1. thermal ALD cycle MoOF$_{4}$/purge/NH$_{3}$/purge/H$_{2}$/purge for Mo growth on Mo(110), doses: 10 Pa for 2 s then 100 Pa for 10 s then 100 Pa for 10 s, with 5 s purges: a mean-field microkinetic model on r2SCAN+rVV10//rev-vdW-DF2 (worse than guessing on published processes) (remark: this model missed its lab check; saturation is unsure, as dense layers rebuild the surface; no growth of Mo, with solid MoN favoured; that may be false, as this functional puts deposition too far uphill) net Mo deposition per ALD cycle at 100 °C 0.00 atoms/nm², net Mo deposition per ALD cycle at 200 °C 0.00 atoms/nm²